Simulation summary

Ta(HBr)NBr₃* on the N-terminated ε-TaN(101̄1) surface by rev-vdW-DF2 (remark: some starts fell apart, so it may be short-lived) → shortest Ta–N bond length between adsorbate and surface 2.04 Å, nearest-neighbor distance from adsorbate Ta to surface Ta 2.81 Å, shortest Br–Ta bond length between adsorbate and surface 2.64 Å, shortest N–Ta bond length between adsorbate and surface 2.11 Å, maximum Ta-Br bond length within the adsorbate 3.13 Å, Br-H bond length of the adsorbed species 1.45 Å